DFT results

| Compound | Symmetry | System | Method | Result |
|---|---|---|---|---|
| Au4LuO8Y | #82 | - | DFT (PBEsol) | density of states within about 0.4 eV of the Fermi energy 0.538 states/eV per atom |
| Co2Ni3Pt2 | #166 | -1.2% axial strain in the [1-100] direction | EAM (force field) | strain energy per atom 0.863 meV/atom; uniaxial stress σ (positive in tension) -1.919 GPa |
| SrPbF6 (strontium hexafluoroplumbate) | #148 | - | DFT (PBEsol) | effective mass of electrons 1.05 m_0 |
| GaHgLa | #194 | - | PET-OMat-S (machine-learned potential) | elastic stiffness coefficient c44 32.93 GPa; Poisson's ratio (Voigt–Reuss–Hill average) 0.272; polycrystalline longitudinal elastic wave velocity v_l 3.278 km s⁻¹; S-wave velocity of the polycrystalline material 1.836 km s⁻¹; θ_D from the mean sound velocity 206.2 K |
| Mo5NbTa2 | #139 | - | PET-MAD-S 1.6 (machine-learned potential) | formation energy from the elements -0.1 eV per atom |
| Cd5OTe4 | #119 | -3.6% axial strain in the [001] direction | DFT (r2SCAN) | directionally averaged hole effective mass (harmonic mean) 0.816 m_0; strain energy per atom 3.358 meV/atom; uniaxial stress σ (positive in tension) -0.963 GPa |
| Pt2Se10Sn2V | #164 | - | rev-vdW-DF2 | magnetic moment 0.1 μ_B/atom |
| AgAl2Cu2Ni3 | #47 | - | DFT (r2SCAN) | bulk modulus B_0 168 GPa |